Task: estimate the r2SCAN+rVV10 result for rhombohedral P₂TeSe₆ [#146].
Answer: P–Se nearest-neighbor distance 2.19 Å and Te–Se nearest-neighbor distance 2.82 Å

Task: estimate the r2SCAN+rVV10 result for rhombohedral ZnMgTeSe [#160].
Answer: Zn–Se nearest-neighbor distance 2.46 Å, Mg–Se nearest-neighbor distance 2.58 Å and Zn–Te nearest-neighbor distance 2.63 Å

Task: estimate the r2SCAN+U+rVV10 result for tetragonal Fe₂Ca₃O₅Cl₂ [#139].
Answer: Fe–O nearest-neighbor distance 1.88 Å, Ca–O nearest-neighbor distance 2.40 Å and Fe–Cl nearest-neighbor distance 2.82 Å

Q: What does r2SCAN+rVV10 give for hexagonal Bi₂NaCs₅ [#194]?
A: The Na–Bi nearest-neighbor distance is 2.96 Å, the Cs–Bi nearest-neighbor distance is 3.88 Å and the Cs–Na nearest-neighbor distance is 3.88 Å.

Task: estimate the r2SCAN+U result for triclinic Dy₂CoS₂O₁₄Te₂ [#2].
Answer: S–O nearest-neighbor distance 1.47 Å, Te–O nearest-neighbor distance 1.88 Å, Co–O nearest-neighbor distance 2.06 Å and Dy–O nearest-neighbor distance 2.25 Å

Task: estimate the r²SCAN result for trigonal Zr₂HfBa₃O₉ [#164].
Answer: Hf–O nearest-neighbor distance 2.09 Å, Zr–O nearest-neighbor distance 2.10 Å and Ba–O nearest-neighbor distance 2.97 Å

Q: What does r2SCAN+rVV10 give for rhombohedral CsGeCl3 [R3m]?
A: The Ge–Cl nearest-neighbor distance is 2.38 Å and the Cs–Cl nearest-neighbor distance is 3.78 Å.

Q: What does r²SCAN give for Rb3AlO3 [C2/m]?
A: The Al–O nearest-neighbor distance is 1.76 Å and the Rb–O nearest-neighbor distance is 2.73 Å.

Task: estimate the r²SCAN result for Cu(NO3)2 [Pmn21].
Answer: N–O nearest-neighbor distance 1.21 Å and Cu–O nearest-neighbor distance 1.95 Å

Task: estimate the r2SCAN+rVV10 result for monoclinic TaS₃ [#11].
Answer: shortest S–S bond length 2.30 Å and Ta–S nearest-neighbor distance 2.45 Å

Task: estimate the r2SCAN+U result for HP-V₂O₉P₂.
Answer: P–O nearest-neighbor distance 1.50 Å and V–O nearest-neighbor distance 1.62 Å

Task: estimate the r²SCAN result for Pr2Zr2O7 [Fd-3m].
Answer: Zr–O nearest-neighbor distance 2.10 Å and Pr–O nearest-neighbor distance 2.33 Å